According to HSE06, Ni on Te's site in free-standing monolayer 2H-MoTe2 (remark: a hybrid suits the metal reservoir poorly; not checked against measurements) has a formation energy when neutral (from fcc Ni and solid Te) of 2.69 eV. According to rev-vdW-DF2, hydrogen ad-atom on a single freestanding sheet of 2H-phase MoS2 (remark: not checked against measurements) has a defect formation energy in the neutral charge state, with the chemical potential set by H2 gas of 1.63 eV. According to r2SCAN+rVV10, chromium ad-atom on a single freestanding sheet of 2H-phase WSe2 (remark: not checked against measurements) has a formation energy for charge state q = 0, with μ_Cr from body-centered cubic Cr of 2.86 eV. According to HSE06, Te on S's site in free-standing monolayer 2H-WS2 (remark: a lower bound, as the guest's own compounds aren't counted; not checked against measurements) has a formation enthalpy of the neutral defect in the W-rich limit, with the Te chemical potential set by solid Te of -0.09 eV and a formation enthalpy of the neutral defect in the S-rich limit, with the Te chemical potential set by solid Te of 1.28 eV. According to r2SCAN+rVV10, interstitial Se inside the layer in free-standing monolayer 2H-MoSe2 (remark: the same atoms are lower as another defect; not checked against measurements) has an E_form of the neutral state, Se-rich limit (μ_Se = bulk Se) of 5.47 eV, a neutral defect formation energy (Mo-rich) of 6.50 eV and a neutral defect formation energy (Se-rich) of 5.47 eV. At the r2SCAN+rVV10 level, h-BN (monolayer, free-standing), defect: Br_N (remark: a lower bound, as the guest's own compounds aren't counted; not checked against measurements) shows a formation enthalpy of the neutral defect in the B-rich limit, with the Br chemical potential set by solid Br of 2.72 eV and a formation enthalpy of the neutral defect in the N-rich limit, with the Br chemical potential set by solid Br of 5.41 eV.